bare Ru(0001) surface, reaction Ru(acac)3 → Ru(acac)2* + acac* (Ru(acac)3 = tris(acetylacetonato)ruthenium), simulation cell cross-section 1.57 nm²
functional: r²SCAN+rVV10
remark: this method missed its lab check on barriers; a higher saddle may lie on the way
transition-state energy relative to the separated reactants: -4.00 eV

bare TiN(100) surface, reaction AlHMe2 → C2H6Al* + H* (by C-H scission, on the surface's metal atoms; AlHMe2 = hydridodimethylaluminium) at a full inhibitor layer of butanethiol (bound by BuSH → C4H9S* + ½ H2; 5.6 per nm²), less one molecule per cell,, simulation cell cross-section 1.78 nm²
functional: r²SCAN+rVV10
remark: not checked against measurements; from a constrained structure, not a true saddle; the inhibitors move aside, over an unknown barrier; the reference layer relaxed to a lower form
transition-state energy relative to the separated reactants: 0.17 eV
E_a from the adsorbed state: 1.34 eV
change in transition-state energy on inhibition, inhibited minus uninhibited, most favourable site on each surface: 0.91 eV

monoclinic HfO₂(-111) hydroxylated to 2.3 OH/nm² at terminal sites and 2.3 OH/nm² at bridging sites, reaction [C6H5N]H* + Ru(EtCp)2 → [C6H5N]Ru(EtCp)* + EtCpH (Ru(EtCp)2 = bis(ethylcyclopentadienyl)ruthenium) at a full inhibitor layer of aniline (bound by aniline + OH* → C6H6N* + H2O; 4.6 per nm²), simulation cell cross-section 1.31 nm²
functional: ωB97M-V//r²SCAN+rVV10
remark: not checked against measurements; from a constrained structure, not a true saddle
transition-state energy relative to the separated reactants: 10.16 eV
E_a from the adsorbed state: 10.90 eV

bare CoSi2(111), ending in a Si-Co-Si trilayer, reaction [C4H9S]* + HfCl4 → Cl* + [C4H9S]HfCl3 at a full inhibitor layer of butanethiol (bound by BuSH → C4H9S* + H*; 3.6 per nm²), 1.10 nm² cell
functional: r²SCAN+rVV10
remark: not checked against measurements; from a constrained structure, not a true saddle
transition-state energy relative to the separated reactants: 0.18 eV
E_a from the adsorbed state: 0.63 eV

amorphous SiO₂ with 4.1×10¹⁴ OH/cm², reaction CoCp(CO)2 → Co(C5H5)(CO)* + CO (CoCp(CO)2 = dicarbonyl(cyclopentadienyl)cobalt) at a full inhibitor layer of bis(dimethylamino)dimethylsilane (bound by SiMe2(NMe2)2 + H* → SiC4H12N* + C2H7N; 2.1 per nm²), simulation cell cross-section 1.45 nm²
functional: r²SCAN+rVV10
remark: not checked against measurements; its electronic state is in doubt; one patch of a glass that a learned potential made; the slab has a lower form
transition-state energy relative to the separated reactants: 1.57 eV
E_a from the adsorbed state: 2.23 eV
change in transition-state energy on inhibition, inhibited minus uninhibited, most favourable site on each surface: 0.31 eV

bare W(110) surface, reaction SiH(NMe2)3 → SiH(NMe2)2* + NMe2* (SiH(NMe2)3 = tris(dimethylamino)silane) at a full inhibitor layer of butanethiol (bound by BuSH → C4H9S* + ½ H2; 6.1 per nm²), less one molecule per cell,, simulation cell cross-section 1.48 nm²
functional: optB88-vdW//r²SCAN+rVV10
remark: not checked against measurements; from a constrained structure, not a true saddle; the inhibitors move aside, over an unknown barrier; the reference layer relaxed to a lower form
transition-state energy relative to the separated reactants: 4.26 eV
E_a from the adsorbed state: 5.02 eV
change in transition-state energy on inhibition, inhibited minus uninhibited, most favourable site on each surface: 5.88 eV

bare Cu(111) surface, reaction Mo(PhEt)2 → Mo(PhEt)* + PhEt* (Mo(PhEt)2 = bis(ethylbenzene)molybdenum), simulation cell cross-section 1.48 nm²
functional: RPBE//r²SCAN+rVV10
remark: r2SCAN+rVV10 missed its lab check on barriers; a structure isn't fully relaxed; the path was followed in a higher electronic state; the saddle covers only part of the step
transition-state energy relative to the separated reactants: 2.47 eV

Si₀.₅Ge₀.₅(100) with OH on the Si end and H on the Ge end of each dimer, placed on alternate sides of the row, reaction O-H* + MoO2Cl2 → O-MoO2Cl* + HCl, simulation cell cross-section 1.22 nm²
functional: HSE06-D3(BJ)//r²SCAN+rVV10 with a ωB97M-V cluster correction
remark: r2SCAN+rVV10 missed its lab check on barriers; one random arrangement of the alloy
transition-state energy relative to the separated reactants: -0.28 eV

a-WO₃ with 4.1 OH/nm² (W native oxide model), reaction O-H* + MoO2Cl2 → O-MoO2Cl* + HCl at a full inhibitor layer of butylphosphonic acid (bound by BuPO3H2 + OH* → PC4H10O3* + H2O; 1.4 per nm²), less one molecule per cell,, simulation cell cross-section 1.46 nm²
functional: HSE06-D3(BJ)//r²SCAN+rVV10
remark: not checked against measurements; a lower path may exist; from a constrained structure, not a true saddle; one patch of a glass that a learned potential made; the constraint may raise the top
transition-state energy relative to the separated reactants: -0.09 eV
E_a from the adsorbed state: 0.86 eV
change in transition-state energy on inhibition, inhibited minus uninhibited, most favourable site on each surface: 0.23 eV

w-CoO(0001) with a bridging OH density of 5.7 × 10¹⁴ cm⁻² (Co native oxide model), reaction O-[C3H9Si]* + Hf(NMe2)4 → O-Hf(NMe2)3* + [C3H9Si]NMe2 (Hf(NMe2)4 = tetrakis(dimethylamido)hafnium) at a full inhibitor layer of (dimethylamino)trimethylsilane (bound by SiMe3(NMe2) + H* → SiC3H9* + C2H7N; 2.8 per nm²), less one molecule per cell,, simulation cell cross-section 1.40 nm²
functional: r²SCAN+rVV10
remark: not checked against measurements
transition-state energy relative to the separated reactants: 0.17 eV
E_a from the adsorbed state: 0.95 eV
energy of the adsorbed products relative to the separated reactants: -0.22 eV
net reaction energy with reactants and products at infinite separation: -0.61 eV

hydroxylated wz-ZnO(0001) slab with a bridging OH surface density of 5.6 nm⁻², reaction Ru(dmbd)(CO)3 → Ru(dmbd)(CO)2* + CO (Ru(dmbd)(CO)3 = tricarbonyl(2,3-dimethylbutadiene)ruthenium), simulation cell cross-section 1.08 nm²
functional: optB88-vdW//r²SCAN+rVV10
remark: r2SCAN+rVV10 missed its lab check on barriers; the polar slab has an unscreened field
transition-state energy relative to the separated reactants: 0.39 eV

Mo(110), with half a layer of O in threefold hollows (2×1), reaction [C4H9S]* + Ru(EtCp)2 → EtCp* + [C4H9S]Ru(EtCp) (Ru(EtCp)2 = bis(ethylcyclopentadienyl)ruthenium) at a full inhibitor layer of butanethiol (bound by BuSH → C4H9S* + ½ H2; 5.0 per nm²), less one molecule per cell,, 1.82 nm² cell
functional: optB88-vdW//r²SCAN+rVV10
remark: not checked against measurements; a higher saddle may lie on the way; from a constrained structure, not a true saddle; the reference layer relaxed to a lower form
transition-state energy relative to the separated reactants: 2.62 eV
E_a from the adsorbed state: 3.47 eV